Simulation summary

- ilmenite-type NaMnCl3: MACE-MPA-0 (machine-learned potential) frequency of the lowest Γ-point optical mode (negative values denote imaginary frequencies) 69.54 cm^-1
- Cd5S4Te in P3m1, on the lattice of Hg5S4Te: r2SCAN frequency of the lowest Γ-point optical mode (negative values denote imaginary frequencies) 15.15 cm^-1
- NaTlSe2 in P-6m2: MACE-MPA-0 (machine-learned potential) frequency of the lowest Γ-point optical mode (negative values denote imaginary frequencies) 36.18 cm^-1
- BiSeO in I4/mmm: PBEsol frequency of the lowest Γ-point optical mode (negative values denote imaginary frequencies) 52.33 cm^-1
- ordered BeCd0.5Hg0.5Se2 in I-4: r2SCAN frequency of the lowest Γ-point optical mode (negative values denote imaginary frequencies) 47.32 cm^-1, mean phonon thermal conductivity κ_ph at a temperature of 300 K 3.034 W/m·K, κ_ph(300 K) perpendicular to the c axis 3.227 W/m·K, c-axis lattice thermal conductivity at 300 K 2.649 W/m·K, mean phonon thermal conductivity κ_ph at 300 K, excluding phonon-isotope scattering 3.073 W/m·K
- NiPtAg2O4 in P2/m, -1.5% uniaxial strain along [010]: r2SCAN frequency of the lowest Γ-point optical mode (negative values denote imaginary frequencies) 11.63 cm^-1
- ordered Mg0.2Cd0.8S0.4Se0.6 in R3m: PET-OMat-S (machine-learned potential) frequency of the lowest Γ-point optical mode (negative values denote imaginary frequencies) 25.82 cm^-1, mean phonon thermal conductivity κ_ph at a temperature of 300 K 5.833 W/m·K, κ_ph(300 K) perpendicular to the c axis 6.297 W/m·K, mean phonon thermal conductivity κ_ph at 300 K, excluding phonon-isotope scattering 5.956 W/m·K
- Ba2ZnO3 in Pnma, on the lattice of Sr2ZnO3: r2SCAN frequency of the lowest Γ-point optical mode (negative values denote imaginary frequencies) 51.52 cm^-1
- Ag2Rh5 in I4/mmm: PET-MAD-S 1.6 (machine-learned potential) frequency of the lowest Γ-point optical mode (negative values denote imaginary frequencies) 65.05 cm^-1
- Si2CSn in Fmm2: PBEsol frequency of the lowest Γ-point optical mode (negative values denote imaginary frequencies) 133.4 cm^-1
- GaB2As3 in P3m1, on the lattice of GaB2P3: MACE-MPA-0 (machine-learned potential) frequency of the lowest Γ-point optical mode (negative values denote imaginary frequencies) 65.30 cm^-1
- Si in C2/m: r2SCAN frequency of the lowest Γ-point optical mode (negative values denote imaginary frequencies) 99.46 cm^-1, mean phonon thermal conductivity κ_ph at a temperature of 300 K 64.26 W/m·K, mean phonon thermal conductivity κ_ph at 300 K, excluding phonon-isotope scattering 66.92 W/m·K [lab value: Si (Fd-3m): thermal conductivity = 150 W/(m K) (bulk)]
- ordered In0.5Ga0.5P0.25Sb0.75 in P3m1, +1.6% uniaxial strain along [0001], other dimensions held: PBEsol frequency of the lowest Γ-point optical mode (negative values denote imaginary frequencies) 28.09 cm^-1
- SrCO3 in Imm2: LDA frequency of the lowest Γ-point optical mode (negative values denote imaginary frequencies) 82.31 cm^-1
- BaSb2O6 in P4/mmm, +2% biaxial strain in the (001) plane: HSE06 frequency of the lowest Γ-point optical mode (negative values denote imaginary frequencies) 119.7 cm^-1
- Ba2YAlO5 in Imma, on the lattice of Ba2InAlO5: PBEsol frequency of the lowest Γ-point optical mode (negative values denote imaginary frequencies) -65.79 cm^-1